{"formula": "AgZn2AlSe4", "sg": "I-42m", "case": "(100) surface, 5.8 Å film", "xc": "PBEsol", "surface energy [J/m2]": 0.62}
{"formula": "PdAuIn2", "sg": "P-3m1", "case": "(10-10) surface, 14.5 Å film", "xc": "MACE-MPA-0 (machine-learned potential)", "surface energy [J/m2]": 0.58}
{"formula": "fluorite-type cobalt disilicide", "case": "Sb incorporated on the Co sublattice, on 1 of 8 sublattice sites", "xc": "r2SCAN+rVV10", "substitution energy [eV]": 4.24}
{"formula": "monoclinic BaAu4As2 (100) surface", "sg": "C2/m", "case": "slab thickness = 8.0 Å", "xc": "r2SCAN+D3(BJ)-ATM+SOC", "work function [eV]": 4.50}
{"formula": "triclinic Cd4Hg3Te7", "sg": "P1", "xc": "HSEsol", "calculated widest gap near the Fermi level [eV]": 0.663, "calculated gap between filled and empty levels [eV]": 0.663}
{"formula": "tetragonal YPdGa2Al4", "sg": "P4/mmm", "case": "neutral antisite Al on the Y sublattice, 32-atom supercell, elemental reference states", "xc": "MACE-MPA-0 (machine-learned potential)", "formation energy [eV]": 3.18}
{"formula": "MoW2Ge3Si3", "sg": "Amm2", "xc": "r2SCAN+rVV10", "volume [Å³/atom]": 14.1}
{"formula": "rhombohedral YBr3 (yttrium(III) bromide)", "sg": "R-3", "case": "nanosheet, 2-layer", "xc": "HSE06+D3(BJ)", "electron effective mass [m_e]": 1.14}
{"formula": "Hf5Mo5Ge6", "sg": "P321", "xc": "SG4", "density of states within about 0.4 eV of the Fermi level [states/eV per atom]": 0.680}
{"formula": "PtPdNi2Si2", "sg": "P4mm", "xc": "MGGAC", "density of states within about 0.4 eV of the Fermi level [states/eV per atom]": 0.180}
{"formula": "RbCu2VS4", "sg": "Ama2", "case": "Te substituting for S (next to 2 Cu and 1 V), 1 in 16", "xc": "MACE-MPA-0 (machine-learned potential)", "substitution energy [eV]": 0.91}
{"formula": "Ti2MnIn", "sg": "P4/mmm", "case": "(110) surface, 6.4 Å film", "xc": "HSE06", "density of states within about 0.2 eV of the Fermi level [states/eV per atom]": 0.414}
{"formula": "rhombohedral Y4Rh2Au (10-11) surface", "sg": "R-3m", "case": "slab thickness = 8.2 Å", "xc": "r2SCAN+SOC", "work function [eV]": 2.71}
{"formula": "rhombohedral Ni3InSnS2", "sg": "R-3m", "case": "neutral In-site vacancy, cell size N_atoms = 28", "xc": "r²SCAN", "mean outward shift of the defect site's first shell of neighbours [Å]": 0.098, "largest shift of a host atom [Å]": 0.105}
{"formula": "CdHgZn2S4", "sg": "P-42m", "case": "Al substituting for Zn, 1 in 8", "xc": "PBEsol", "substitution energy [eV]": 0.09}
{"formula": "tetragonal Zr2AuAg (110) surface", "sg": "P4/mmm", "case": "slab thickness = 4.3 Å", "xc": "WC", "remark": "doubtful: it includes the strain energy of another functional's geometry", "surface energy [J/m2]": 1.71}
{"formula": "Pd2Te3", "case": "thin film exposing the (10-10) face, around 11 angstroms thick, outermost tellurium swapped out for sulfur", "xc": "optPBE-vdW", "work function [eV]": 5.56}
{"formula": "orthorhombic BeZnTe2 (010) surface", "sg": "Pna2_1", "case": "slab thickness = 4.1 Å", "xc": "PBEsol", "surface energy [J/m2]": 0.33}
{"formula": "tetragonal Sr2PtCu3As4", "sg": "P-4m2", "case": "Pb incorporated on the As sublattice (site 2 of 3), x_Pb = 12.5%", "xc": "r²SCAN", "density of states within about 0.4 eV of the Fermi level [states/eV per atom]": 0.333}
{"formula": "orthorhombic InNiO3 (001) surface", "sg": "Pnma", "case": "slab thickness = 10.2 Å", "xc": "HSE06", "remark": "doubtful", "calculated band gap [eV]": 0.33}
{"formula": "monoclinic Zn3PBrI2", "sg": "Pm", "case": "neutral I-site vacancy (3-fold site), cell size N_atoms = 28", "xc": "r2SCANh", "calculated widest gap near the Fermi level [eV]": 1.261, "calculated gap between filled and empty levels [eV]": 1.261, "net spin moment of the cell [μB]": 1, "largest spin moment on one atom [μB]": 0.091}
{"formula": "tetragonal TaNbRu5Co", "sg": "P4/mmm", "xc": "mBEEF", "density of states within about 0.4 eV of the Fermi level [states/eV per atom]": 1.050}
{"formula": "Hf6N5", "sg": "C2/m", "xc": "r2SCAN+rVV10", "remark": "doubtful: it includes the strain energy of another functional's geometry", "formation energy [eV/atom]": -1.82}
{"formula": "tetragonal MgGeP2 (magnesium germanium phosphide)", "sg": "I-42d", "case": "Ag incorporated on the Ge sublattice, x_Ag = 12.5%", "lab value": "undoped MgGeP2 (sphalerite, F-43m): band gap 2.0 eV", "xc": "LAK", "calculated widest gap near the Fermi level [eV]": 1.401, "calculated gap between filled and empty levels [eV]": 0.103}
{"formula": "tetragonal ScZr2Zn5 (100) surface", "sg": "I4/mmm", "case": "slab thickness = 6.6 Å", "xc": "HISS", "density of states within about 0.2 eV of the Fermi level [states/eV per atom]": 0.531}
{"formula": "tetragonal Sr2Cu4AlGe3", "sg": "P-4m2", "case": "neutral Ge-site vacancy (4-fold site), cell size N_atoms = 30", "xc": "PBEsol", "density of states within about 0.4 eV of the Fermi level [states/eV per atom]": 0.464}
{"formula": "monoclinic Ga2AlBAs4 (010) surface", "sg": "Cm", "case": "slab thickness = 9.6 Å", "xc": "r2SCAN+rVV10", "electron affinity [eV]": 4.36}
{"formula": "monoclinic In8AlGaP4Sb6", "sg": "C2", "xc": "MACE-MPA-0 (machine-learned potential)", "volume [Å³/atom]": 30.6}
{"formula": "monoclinic As2SSe2", "sg": "C2/m", "case": "Sb incorporated on the Se sublattice (3-fold site), on 1 of 12 sublattice sites", "xc": "PET-OMat-S+D3(BJ) (machine-learned potential)", "substitution energy [eV]": 0.87}
{"formula": "monoclinic NaCuMnSe2", "sg": "Cm", "case": "neutral antisite Se on the Cu sublattice, cell size N_atoms = 30", "xc": "PBE0", "calculated widest gap near the Fermi level [eV]": 1.034, "calculated gap between filled and empty levels [eV]": 1.034, "net spin moment of the cell [μB]": 1, "largest spin moment on one atom [μB]": 4.337}
{"formula": "tau4-FeAl3Si2", "sg": "Pbcn", "case": "Mo incorporated on the Fe sublattice, on 1 of 4 sublattice sites", "xc": "r2SCAN+rVV10", "density of states within about 0.4 eV of the Fermi level [states/eV per atom]": 0.294}
{"formula": "Cu3GeO4", "case": "(010) film, about 11 Å thick (on the ordered crystal's own axes), with Se for the outermost O", "xc": "r²SCAN", "density of states within about 0.2 eV of the Fermi level [states/eV per atom]": 0.276, "spin polarisation near the Fermi level [%]": -46.79, "largest spin moment on one atom [μB]": 0.302}